Simulation summary

* bixbyite scandium oxide, nearest-neighbor V_O–Mg_Sc pair, ground-state configuration in each charge state: DD-r²SCAN (remark: not checked against measurements) relaxation volume (charge -1, Fermi level at the valence band top) -0.8 Å³, relaxation volume (charge -1, Fermi level at the conduction band bottom) -2.1 Å³, slope of the formation energy with tensile biaxial strain in the (001) plane (charge -1, Fermi level at the valence band top, minimum over orientations) 2 meV/%, slope of the formation energy with tensile biaxial strain in the (001) plane (charge -1, Fermi level at the valence band top, maximum over orientations) 22 meV/%, slope of the formation energy with tensile strain under uniaxial stress along [110] (charge -1, Fermi level at the valence band top, minimum over orientations) -4 meV/%, slope of the formation energy with tensile strain under uniaxial stress along [110] (charge -1, Fermi level at the valence band top, maximum over orientations) 16 meV/%
* the reaction SiCl4* → SiCl3* + Cl* on Si-terminated NbSi2(10-12) precovered with 9.1 Cl per nm², 1.53 nm² cell: harmonic transition-state theory on r²SCAN+rVV10//rev-vdW-DF2 (remark: the same calculation in rev-vdW-DF2 missed its lab check on clean surfaces' barriers; the layer has a lower arrangement that the search missed; the barrier may be too high, as the path starts above the reactants' lowest state; the surface itself rearranges; counts from the reactant's rearranged layer; the top may be too high, as its layer is in a higher form than the reactant's; the search may have missed a lower arrangement of the layer; may include a further rebuilding of the surface; the barrier may be too low, as DFT didn't follow the whole path; may be too fast, as any rise to the separated fragments isn't counted) log10 of the reaction probability per collision from the gas (300 °C, if the layer doesn't block it) -20.3
* hydroxylated monoclinic HfO2(001), with 7.6 bridging OH per nm², then modified (added HF: 5.7 per nm²), recoil ejection of HfF from the surface, kick along the outward normal to the group HfF as a whole, which has 5 Hf-O and 1 Hf-F bonds to the surface and whose Hf lies 1.93 Å below the highest atom, 1.06 nm² cell at 0 K, one trajectory after a recoil of 13.02 eV, the departing fragment being the kicked atoms with any ligands that hung on them, less any that have broken away: r²SCAN molecular dynamics (remark: may be off, as the trajectory didn't conserve energy well) greatest force pulling the departing fragment back 5.71 eV/Å, rise of the departing fragment at the greatest force 0.56 Å
* amorphous ternary oxide containing indium and zinc in a mole ratio of 1 to 3, O atom (neighbours Zn at 1.89 Å (which has 4 O), In at 2.06 Å (4 O), In at 2.30 Å (6 O), Zn at 2.43 Å (5 O)), defect-free, melt-quenched sample 7, broadened by 1 eV, energy scale aligned to the experimental peak of ZnO: r²SCAN with a full core hole (remark: such values missed their lab check; a learned potential made the glass) onset of the O K-edge absorption (where the cross-section reaches 0.25 Mb) 530.85 eV, centroid of the O K-edge absorption (over 528 to 548 eV) 538.19 eV, peak energy of the O K-edge absorption (1st of 4 peaks) 533.4 eV, peak energy of the O K-edge absorption (2nd of 4 peaks) 536.5 eV, peak energy of the O K-edge absorption (3rd of 4 peaks) 540.9 eV, peak energy of the O K-edge absorption (4th of 4 peaks) 543.3 eV
* adsorbate-free Pd(111) surface, ordered monolayer of the amine C8H19N (R-NH2 → RNH2*, R = octyl), areal density 4.36 nm⁻², 2-molecule supercell: optB88-vdW on rev-vdW-DF2 geometries (remark: not checked against measurements; r2SCAN+rVV10's magnetism here may be an artefact; noisy by about 0.05 eV) work function of the uncoated surface 5.57 eV
* Ge–O bond-breaking reaction Ge(OH)₃-OSiH₃ + F⁻ in water (SiGe oxide cluster model), A-type (associative) path, +1 explicit H2O, 1 M etchant: B3LYP-D4/C-PCM (remark: this method missed its lab check; with so few waters the barrier may be far off) Gibbs energy rise at 25 °C (between the two points that set ωB97M-V's barrier) 55.1 kJ/mol
* Al(Ti) Σ11 (332)/[11̄0] symmetric tilt grain boundary, fcc Al host with Ti at the boundary, most open Al substitutional site, solute coverage 1/1.12 nm⁻²: DFT-r2SCAN (remark: this method missed its lab check; may depend on the cell's size) segregation energy from a substitutional site in bulk Al (negative if bound) 0.14 eV
* rhodium aluminide (RhAl) (space group Pm3̄m), Mn diffusing by the vacancy mechanism, Al-site substitutional–vacancy pair, vacancy also on the Al site: RPBE on r²SCAN geometries (remark: not checked against measurements; activation energies built on it missed their lab check) migration barrier (in all three dimensions) 2.38 eV, top of the highest hop in which the guest moves (above the lowest guest-vacancy pair) 2.38 eV
* a-InGaZnO (In:Ga:Zn = 2:3:1), O atom (of a hydroxyl; neighbours Zn at 1.99 Å (which has 5 O), In at 2.12 Å (5 O); H at 0.984 Å; 0.98 Å from the defect) at interstitial H (charge -1; as a hydroxyl; nearest metals Zn at 2.4 Å, Ga at 2.6 Å, In at 2.7 Å, In at 2.8 Å and Ga at 3.0 Å): LAK ΔSCF on r²SCAN geometries (remark: a learned potential made the glass; it may ionize in a larger cell; metals trap two of the electrons, and in HSE06 such forms are almost never as stable as charge +1; without the cell's charged background, about 0.2 eV higher per unit of positive charge) core-level O 1s binding-energy shift (relative to its element's mean in the defect-free film) 0.80 eV
* Ta4N3 (space group I4/mmm), Ir migration by the interstitial mechanism, vacancy-ordered rock-salt structure: DFT-r2SCAN Bader charge of Ir (at the transition state) -1.26 e, magnetic moment of Ir (at the transition state) 0 μB, relaxation volume (at the transition state) 23.1 Å³, shortest Ir-Ta distance (at the transition state) 2.29 Å, shortest Ir-N distance (at the transition state) 2.38 Å
* amorphous form of In₂O₃, H atom (neighbours In at 1.75 Å (which has 3 O), In at 2.23 Å (6 O); nearest O at 2.38 and 2.46 Å) at interstitial H (charge -1; as H on metal; nearest metals In at 1.7 Å, In at 2.2 Å, In at 2.6 Å, In at 2.8 Å and In at 2.9 Å): LAK on r²SCAN geometries (remark: such values missed their lab check, which had only other elements; a learned potential made the glass; usually not the lowest form at this charge) quadrupole coupling C_Q of ²H 0.065 MHz, field-gradient asymmetry η 0.10
* the aqueous cleavage of the Si-N bond of Si(OSi(OH)3)(OH)2-NHSiH3 (a cluster model of nitride with silica on it) by water (helped by NH3), 3 further explicit waters, etchant at 1 mol/L, associative path: ωB97M-V/C-PCM//B3LYP-D4 (remark: this method missed its lab check) Gibbs energy of the reactant complex relative to the separated reactants (25 °C) 9.6 kJ/mol, Gibbs energy of the first transition state relative to the separated reactants (Si-O forms and H transfer, 25 °C) 54.0 kJ/mol, Gibbs energy of the first intermediate relative to the separated reactants (adduct, 25 °C) 34.3 kJ/mol, Gibbs energy of the second transition state relative to the separated reactants (H transfer, 25 °C) 59.6 kJ/mol, Gibbs energy of the second intermediate relative to the separated reactants (adduct, 25 °C) 20.1 kJ/mol, Gibbs energy of the product complex relative to the separated reactants (25 °C) -13.5 kJ/mol
* amorphous Ga-Zn oxide (Ga:Zn = 1:5), O atom (bonded to 1 Ga and 3 Zn at 1.87 to 2.12 Å), defect-free, quenched sample 5: HSE06 on r²SCAN geometries (remark: such values missed their lab check; a learned potential made the glass) quadrupole coupling C_Q of ¹⁷O -3.17 MHz
* A-type lanthanum oxide, Co_La defect, charge -2, spin 1, about C1 symmetry, nucleus: La with 7 O at 2.38 to 2.76 Å, 4.78 Å from the atom with the most spin: DFT-HSE06 (remark: hardly checked against measurements for such a metal; the isotropic part lacks core polarization) isotropic ¹³⁹La hyperfine coupling a 4.58 MHz, axial ¹³⁹La hyperfine coupling b (A∥ = a + 2b) 0.69 MHz
* (101) face of α-cristobalite (SiO₂) bearing 4.9 single silanols (≡Si–OH) per square nanometre, reaction O-H* + SiMe(NMe2)3 → O-SiMe(NMe2)2* + HNMe2 (first ligand exchange), 1.63 nm² supercell: rev-vdW-DF2//r²SCAN+rVV10 (remark: r2SCAN+rVV10 missed its lab check on barriers) activation barrier (largest rise from a minimum to a saddle) 0.62 eV, transition-state energy (relative to the separated reactants) -0.37 eV, reverse barrier (largest rise from a minimum to a saddle) 0.94 eV, overall barrier (largest rise from any state to a later one, desorption included) 0.62 eV
* a-InGaZnO (In:Ga:Zn = 3:2:1), 13 O atoms (those within 4 Å of the defect) at interstitial H (charge -1; as H on metal; nearest metals Ga at 1.7 Å, Ga at 1.9 Å, Ga at 2.8 Å, Ga at 2.9 Å and In at 3.3 Å): DFT-r2SCAN (remark: not checked against measurements; a learned potential made the glass; usually not the lowest form at this charge; without the cell's charged background, about 0.2 eV higher per unit of positive charge) mean initial-state O 1s binding-energy shift (relative to the same atoms without the defect) -0.13 eV
* Si(100)-(2×1), with one Cl on each dimer atom, etch step (*Si)2(*SiCl)SiCl + Br(g) → Si-Br-Si, with the radical bridging the two atoms whose bond has parted (Br• breaking the Si-Si dimer bond), 1.18 nm² cell: RPBE//r²SCAN+rVV10 (remark: r2SCAN+rVV10 missed its lab check on barriers; a barrierless path may exist; other bonds change too; semilocal DFT tends to lower or remove radicals' barriers; the path was followed in a higher electronic state; the saddle covers only part of the step; without the halogen atom's spin-orbit coupling) transition-state energy (relative to the separated reactants) 0.51 eV
* the gas-phase ligand exchange ScCl3 + Si(CH3)3(N(CH3)2) → Sc(N(CH3)2)Cl2 + SiCl(CH3)3: PW6B95-D3(BJ)//ωB97X-D3(BJ) (remark: not checked against measurements; the saddle lies below the separated products) activation enthalpy at 298 K (from separated reactants, singlet path) 0.7 kJ/mol
* Ti5Si3 (space group P63/mcm), Sb migration by the vacancy mechanism, starting from Sb on Ti's site and a vacancy of Ti, whose lowest pair has Sb moved to Si's site: DFT-r2SCAN (remark: not checked against measurements; an upper bound; activation energies built on it missed their lab check) migration barrier (along [001]) 2.39 eV, upper bound on the migration barrier (in all three dimensions) 3.20 eV, top of the highest hop in which the guest moves (above the lowest guest-vacancy pair) 0.64 eV
* S at the Σ5 (210)[001] symmetric tilt grain boundary in fcc Au, substituting on the most compressed Au site, one solute atom per 0.76 nm²: DFT-r2SCAN (remark: this method missed its lab check) segregation energy from a substitutional site in bulk Au (negative if bound) -0.36 eV
* additional gold atom in the amorphous La₂O₃ matrix, +3 charge state, Fermi level at the middle of the gap, averaged over supercells using the most stable site in each: r²SCAN+rVV10 on r²SCAN geometries (remark: not checked against measurements; a learned potential made the glass; the glass settled further in some cells) solution energy (against bulk Au) 3.46 eV, solution energy (against a free Au atom) -0.36 eV
* w-AlN:Fe with Fe at 8.33% of cation sites, unstressed single-domain crystal, disorder represented by a single Al₄₄Fe₄N₄₈ quasirandom cell: DFT-r2SCAN (remark: not checked against measurements) elastic constant C11 390 GPa, elastic constant C12 139 GPa, elastic constant C13 110 GPa, elastic constant C33 369 GPa, elastic constant C44 116 GPa
* bare molybdenum (110) substrate, band of the antisymmetric C-H stretch of CH3 bonded to In (2 modes per cell) at the reacting site after the step InMe3 → InMe2* + Me*, cell area 1.1 nm²: DFT-PBEsol (remark: the product may have lower forms) mean length of the stretching bonds 1.100 Å
* aqueous equilibrium [Ag(H2O)4]⁺ + C10H12N2O8⁴⁻ ⇌ [Ag(C10H12N2O8)(H2O)]³⁻ + 3 H2O, ligand, in any protonation state: ethylenediaminetetraacetate: r²SCAN-D4/SMD//B3LYP-D4 with 12 explicit outer waters (remark: the same calculation in ωB97M-V/SMD missed its lab check; the method's mean absolute error on like measurements is 2.9 log units) log10 of the binding constant at 25 °C 17.9
* wurtzite GaN (space group P63mc), Zn on Ga's site next to a vacancy of Ga, net spin 3 μB at charge -1 and 2 μB at charge -2: DD-r²SCAN (remark: the spin is unsure; the pair isn't bound at some charges; such barriers missed their lab check, and real ones can be far lower) Marcus capture barrier (electron capture at charge -1) 0.60 eV
* otherwise passivated Si(110):H surface, reaction Ga(CH3)2* + H* → GaCH3* + CH4(g) (elimination from an adsorbed fragment; the group's CH3 leaves with the other site's H) at two bonded surface atoms (Ge-Ga(CH3)2 and Ge-H), 1.25 nm² supercell: HSE06-D3(BJ)//r²SCAN+rVV10 with a CCSD(T) cluster correction (remark: not checked against measurements) reaction energy (to the separated products) 0.87 eV, reaction energy (to the adsorbed products, before desorption) 0.70 eV, desorption energy of the gaseous product 0.17 eV
* a free-standing (110) film of 8 cation layers cut from monoclinic (P21/c) Hf0.5Zr0.5O2, Hf and Zr in alternate planes, with 1 NH3 taken up on each face per 38 Å² cell: PBEsol on r²SCAN+rVV10 geometries (remark: not checked against measurements; sensitive to the arrangement of H) magnitude of the difference between its faces' vacuum levels 0.16 eV
* 4H-silicon carbide, nearest-neighbor Si_C–Mg_Si pair, kk configuration on the C and Si sublattices, M = 2 μ_B (q = +2) and 1 μ_B (q = +1), metastable structure at q = +1: DD-r²SCAN (remark: one charge is never the lowest (negative U); it has rearranged away from the named sites; such values missed their lab check) relaxation energy (charge +2, from the geometry of charge +1) 0.38 eV, Huang Rhys factor (charge +2, from the geometry of charge +1) 6.9, effective phonon energy (charge +2, along the +2/+1 configuration coordinate) 48 meV, relaxation energy (charge +1, from the geometry of charge +2) 0.36 eV, Huang Rhys factor (charge +1, from the geometry of charge +2) 6.5, effective phonon energy (charge +1, along the +2/+1 configuration coordinate) 47 meV
* low-density non-crystalline InGaZnO₄ (mass density 4.75 g/cm³), H atom (neighbours Ga at 1.57 Å (which has 3 O); nearest O at 2.56 and 2.71 Å) at an O vacancy holding one H (charge -1; as H on metal; the missing O was bonded to 2 In, 1 Ga and 1 Zn; nearest metals In at 1.7 Å, Ga at 2.0 Å, In at 2.4 Å, Zn at 2.7 Å and Zn at 3.4 Å): DFT-r2SCAN (remark: such values missed their lab check, which had only other elements; a learned potential made the glass; it may ionize in a larger cell; metals trap two of the electrons, and in HSE06 such forms are almost never as stable as charge +1) quadrupole coupling C_Q of ²H 0.067 MHz, field-gradient asymmetry η 0.10
* La,H-codoped monoclinic ZrO₂ (P21/c) with La on 3.12% of cation sites and H on 1.56% of anion sites, fully relaxed, single Zr₃₁LaO₆₃H SQS: DFT (LDA) mean static permittivity (at fixed strain) 19.8, lowest principal static permittivity (at fixed strain) 16.2, middle principal static permittivity (at fixed strain) 20.6, highest principal static permittivity (at fixed strain) 22.5
* anatase TiO2 (space group I41/amd), Co on Ti's site, charge +1, spin 1, about Cs symmetry, nucleus: Ti with 6 O at 1.93 to 1.97 Å, 3.72 Å from the atom with the most spin: DD-PBE0 on HSE06 geometries (remark: a lower, rearranged state exists) net spin on the atom (in its Voronoi cell) 0.003 electrons
* Ta₄₅C₃₀N₂₅ with an amorphous structure, quenched from the melt: DFT-PBEsol (remark: some light atoms bonded to each other; a learned potential made the glass) shortest distance from N to the nearest N 2.45 Å, shortest distance from N to the nearest C 1.45 Å, shortest distance from N to the nearest Ta 1.90 Å, shortest distance from C to the nearest C 1.37 Å, shortest distance from C to the nearest Ta 2.00 Å, shortest distance from Ta to the nearest Ta 2.73 Å